Calculated properties

Crystal  System  Functional  Remark  Result
amorphous In-Zn-O with In:Zn = 1:1  In atom (bonded to 5 O; 2.60 Å from the defect) at an O vacancy holding one H (charge +1; as H on metal; the missing O was bonded to 3 In; nearest metals In at 1.9 Å, In at 2.3 Å, In at 2.6 Å, Zn at 3.3 Å and Zn at 3.3 Å)  r²SCAN  such values missed their lab check, which had only other elements; a learned potential made the glass; includes a lasting rearrangement of the glass  quadrupole coupling constant C_Q of ¹¹⁵In 351 MHz; asymmetry parameter η of the electric field gradient tensor 0.46
amorphous mixed oxide of indium, gallium and zinc in the atomic proportions 3:2:1  In atom (bonded to 6 O; 3.12 Å from the defect) at an O vacancy holding one H (charge +1; as H on metal; the missing O was bonded to 2 In, 1 Ga and 1 Zn; nearest metals Ga at 1.9 Å, Zn at 2.1 Å, In at 2.3 Å, In at 2.7 Å and In at 3.2 Å)  HSE06 on r2SCAN geometries  such values missed their lab check, which had only other elements; a learned potential made the glass; the sign means little, as η is near 1  quadrupole coupling constant C_Q of ¹¹⁵In 289 MHz
amorphous In-Zn-O with In:Zn = 2:1  In atom (bonded to 6 O; 2.53 Å from the defect) at interstitial H (charge -1; as a hydroxyl; nearest metals In at 2.2 Å, In at 2.5 Å, Zn at 2.5 Å, In at 2.9 Å and Zn at 3.2 Å)  HSE06 on r2SCAN geometries  such values missed their lab check, which had only other elements; a learned potential made the glass; it may ionize in a larger cell; metals trap two of the electrons, and in HSE06 such forms are almost never as stable as charge +1  quadrupole coupling constant C_Q of ¹¹⁵In 169 MHz
amorphous In-Ga-Zn oxide (In:Ga:Zn = 3:1:2)  In atom (bonded to 5 O; 2.50 Å from the defect) at an O vacancy (charge +2; the missing O was bonded to 3 In; nearest metals In at 2.5 Å, In at 2.6 Å, In at 3.0 Å, Zn at 3.2 Å and Zn at 3.4 Å)  LAK on r2SCAN geometries  such values missed their lab check, which had only other elements; a learned potential made the glass  quadrupole coupling constant C_Q of ¹¹⁵In 393 MHz
amorphous In-Ga-O with In:Ga = 1:1  In atom (bonded to 5 O; 2.99 Å from the defect) at an O vacancy holding two H (charge +2; as one H on metal and a hydroxyl; the missing O was bonded to 2 In and 2 Ga; nearest metals Ga at 2.0 Å, In at 2.3 Å, Ga at 2.3 Å, In at 3.0 Å and In at 3.3 Å)  r²SCAN  such values missed their lab check, which had only other elements; a learned potential made the glass; the sign means little, as η is near 1  quadrupole coupling constant C_Q of ¹¹⁵In 242 MHz; asymmetry parameter η of the electric field gradient tensor 0.98
amorphous mixed oxide of indium, gallium and zinc in the atomic proportions 2:3:1  In atom (with a share of the trapped electrons; neighbours O at 2.16, 2.21, 2.22, 2.30 and 2.38 Å; nearest metal Ga at 2.72 Å; 2.41 Å from the defect) at an O vacancy (charge 0; the missing O was bonded to 2 In and 1 Ga; nearest metals Ga at 1.5 Å, In at 2.4 Å, In at 2.5 Å, Zn at 2.9 Å and Ga at 2.9 Å)  r²SCAN  such values missed their lab check, which had only other elements; a learned potential made the glass  quadrupole coupling constant C_Q of ¹¹⁵In 242 MHz; asymmetry parameter η of the electric field gradient tensor 0.28
amorphous In-Zn-O with In:Zn = 5:1  In atom (bonded to 6 O; 3.71 Å from the defect) at interstitial H (charge -1; as a hydroxyl; nearest metals Zn at 2.5 Å, In at 2.7 Å, In at 2.9 Å, In at 2.9 Å and In at 3.1 Å)  LAK on r2SCAN geometries  such values missed their lab check, which had only other elements; a learned potential made the glass; it may ionize in a larger cell; metals trap two of the electrons, and in HSE06 such forms are almost never as stable as charge +1; includes a lasting rearrangement of the glass  quadrupole coupling constant C_Q of ¹¹⁵In 228 MHz
amorphous In2O3  In atom (bonded to 6 O; 2.94 Å from the defect) at interstitial H (charge -1; as a hydroxyl; nearest metals In at 2.5 Å, In at 2.6 Å, In at 2.8 Å, In at 2.9 Å and In at 3.3 Å)  LAK on r2SCAN geometries  such values missed their lab check, which had only other elements; a learned potential made the glass; it may ionize in a larger cell; metals trap two of the electrons, and in HSE06 such forms are almost never as stable as charge +1; the sign means little, as η is near 1  quadrupole coupling constant C_Q of ¹¹⁵In 187 MHz
amorphous mixed oxide of indium, gallium and zinc in the atomic proportions 1:3:2  In atom (bonded to 6 O; 2.87 Å from the defect) at interstitial H (charge -1; as a hydroxyl; nearest metals Ga at 2.5 Å, Zn at 2.5 Å, Zn at 2.6 Å, Ga at 2.7 Å and In at 2.9 Å)  HSE06 on r2SCAN geometries  such values missed their lab check, which had only other elements; a learned potential made the glass; metals trap two of the electrons, and in HSE06 such forms are almost never as stable as charge +1; includes a lasting rearrangement of the glass  quadrupole coupling constant C_Q of ¹¹⁵In 244 MHz
amorphous In-Ga-Zn oxide (In:Ga:Zn = 4:1:1)  In atom (bonded to 5 O; to 6 O without the defect; 2.51 Å from the defect) at an O vacancy (charge +2; the missing O was bonded to 4 In; nearest metals In at 2.2 Å, In at 2.5 Å, In at 2.5 Å, In at 2.6 Å and In at 3.1 Å)  HSE06 on r2SCAN geometries  such values missed their lab check, which had only other elements; a learned potential made the glass  quadrupole coupling constant C_Q of ¹¹⁵In 206 MHz
amorphous In-Ga-Zn oxide (In:Ga:Zn = 5:1:6)  In atom (neighbours O at 2.08, 2.08, 2.11, 2.12 and 2.25 Å; nearest metal Zn at 3.07 Å; 2.55 Å from the defect) at interstitial H (charge +1; as a hydroxyl; nearest metals In at 2.5 Å, In at 2.6 Å, In at 2.7 Å, Ga at 2.7 Å and Zn at 3.0 Å)  LAK on r2SCAN geometries  such values missed their lab check, which had only other elements; a learned potential made the glass  quadrupole coupling constant C_Q of ¹¹⁵In 166 MHz; asymmetry parameter η of the electric field gradient tensor 0.85
amorphous In-Ga oxide (In:Ga = 1:5)  In atom (bonded to 5 O; 2.90 Å from the defect) at interstitial H (charge -1; as H on metal; nearest metals Ga at 1.6 Å, Ga at 2.1 Å, In at 2.9 Å, Ga at 3.0 Å and Ga at 3.0 Å)  LAK on r2SCAN geometries  such values missed their lab check, which had only other elements; a learned potential made the glass; usually not the lowest form at this charge  quadrupole coupling constant C_Q of ¹¹⁵In 337 MHz
amorphous In-Ga-O with In:Ga = 2:1  In atom (bonded to 7 O; to 6 O without the defect; 2.56 Å from the defect) at interstitial H (charge +1; as a hydroxyl; nearest metals In at 2.5 Å, In at 2.6 Å, Ga at 2.6 Å, In at 3.0 Å and In at 3.3 Å)  LAK on r2SCAN geometries  such values missed their lab check, which had only other elements; a learned potential made the glass; the sign means little, as η is near 1  quadrupole coupling constant C_Q of ¹¹⁵In 243 MHz